First-principles data

When the reaction Ru(dmbd)(CO)3 → C9H9O3Ru* + H* (by C-H scission, on the surface's metal atoms; Ru(dmbd)(CO)3 = tricarbonyl(2,3-dimethylbutadiene)ruthenium) on (110) face of molybdenum with a half monolayer of atomic oxygen adsorbed in threefold hollow positions (2×1 periodicity) (in-plane cell area 1.12 nm², pressure of the gas 10 Pa) is calculated with transition-state theory on rev-vdW-DF2//r2SCAN+rVV10 (remark: this method missed its lab check on sticking probabilities; with estimated vibrations), the log10 of the reverse rate constant in s⁻¹ (250 °C) is 8.8 and the log10 of the reaction probability per collision (250 °C) is -6.6.

We ran transition-state theory on r2SCAN+rVV10 on the reaction [C5H7O2]* + Zr(NMe2)4 → NMe2* + [C5H7O2]Zr(NMe2)3* (Zr(NMe2)4 = tetrakis(dimethylamido)zirconium) at a full inhibitor layer of acetylacetone (enol) (bound by Hacac → C5H7O2* + ½ H2; 2.7 per nm²) on bare Cu(111) slab (in-plane cell area 1.48 nm², pressure of the gas 10 Pa) (remark: not checked against measurements; a product has no bond to the surface, and might desorb; from a constrained structure, not a true saddle; with estimated vibrations) and found that its log10 of the reverse rate constant in s⁻¹ (250 °C) is -1.3.

When the reaction WCl5 → WCl4* + Cl* at a full inhibitor layer of aniline (bound by aniline → C6H6N* + ½ H2; 4.5 per nm²), less one molecule per cell, on TiN(100) (clean surface) (in-plane cell area 1.78 nm², pressure of the gas 10 Pa) is calculated with transition-state theory on rev-vdW-DF2//r2SCAN+rVV10 (remark: not checked against measurements; from a constrained structure, not a true saddle; with estimated vibrations), the log10 of the reverse rate constant in s⁻¹ (400 °C) is 4.2 and the log10 of the reaction probability per collision (400 °C) is 0.0.

We ran transition-state theory on r2SCAN+rVV10 on the reaction MoF6 → MoF5* + F* at a full inhibitor layer of pyridine (bound by pyridine → C5H4N* + ½ H2; 4.7 per nm²) on bare W(110) slab (in-plane cell area 1.48 nm², pressure of the gas 10 Pa) (remark: not checked against measurements; each molecule is taken to wait as the bound ion; from a constrained structure, not a true saddle; other bonds change too; the inhibitors move aside, over an unknown barrier; the top may be a constrained point on the way into the layer; with estimated vibrations) and found that its log10 of the reverse rate constant in s⁻¹ (400 °C) is 7.4.

We ran transition-state theory on HSE06-D3(BJ)//r2SCAN+rVV10 on the reaction N-H* + MoCp2H2 → N-MoH2(C5H5)* + CpH (MoCp2H2 = bis(cyclopentadienyl)dihydridomolybdenum) on AlN(0001) slab in which three of every four top aluminum atoms carry NH₂ and the fourth carries NH₃ (in-plane cell area 1.00 nm², pressure of the gas 10 Pa) (remark: r2SCAN+rVV10 missed its lab check on sticking probabilities; other bonds change too; the polar slab has an unscreened field) and found that its log10 of the reverse rate constant in s⁻¹ (250 °C) is 5.1.

We ran transition-state theory on r2SCAN+rVV10 on the reaction O-H* + Hf(MeCp)2Me2 → O-Hf(MeCp)2Me* + CH4 (Hf(MeCp)2Me2 = dimethylbis(methylcyclopentadienyl)hafnium) at a full inhibitor layer of (dimethylamino)trimethylsilane (bound by SiMe3(NMe2) + H* → SiC3H9* + C2H7N; 2.5 per nm²), less one molecule per cell, on a-HfO₂ (6.7 OH/nm²) (in-plane cell area 1.19 nm², pressure of the gas 10 Pa) (remark: not checked against measurements; one patch of a glass that a learned potential made; other bonds change too; with estimated vibrations) and found that its log10 of the reverse rate constant in s⁻¹ (250 °C) is -16.6, its Arrhenius activation energy of desorption of the gaseous product (250 °C) is 0.06 eV, its log10 of the prefactor of desorption of the gaseous product in s⁻¹ (250 °C) is 12.9 and its log10 of the rate constant of desorption of the gaseous product in s⁻¹ (250 °C) is 12.4.

We ran transition-state theory on optB88-vdW//r2SCAN+rVV10 on the reaction MoCp2H2 → C10H11Mo* + H* (by C-H scission; MoCp2H2 = bis(cyclopentadienyl)dihydridomolybdenum) on bare Ru(0001) slab (in-plane cell area 1.01 nm², pressure of the gas 10 Pa) (remark: r2SCAN+rVV10 missed its lab check on sticking probabilities; crowded by its periodic images) and found that its log10 of the reverse rate constant in s⁻¹ (250 °C) is 7.9 and its log10 of the reaction probability per collision (250 °C) is 0.0.

When the reaction O-H* + Si(nPr)(OMe)3 → O-Si(nPr)(OMe)2* + MeOH (Si(nPr)(OMe)3 = trimethoxy(propyl)silane) on hydroxylated m-ZrO₂(1̄11) with 4.5 bridging OH/nm² (in-plane cell area 1.33 nm², pressure of the gas 10 Pa) is calculated with transition-state theory on r2SCAN+rVV10 (remark: this method missed its lab check on sticking probabilities), the log10 of the reverse rate constant in s⁻¹ (250 °C) is 8.2 and the log10 of the reaction probability per collision (250 °C) is 0.0.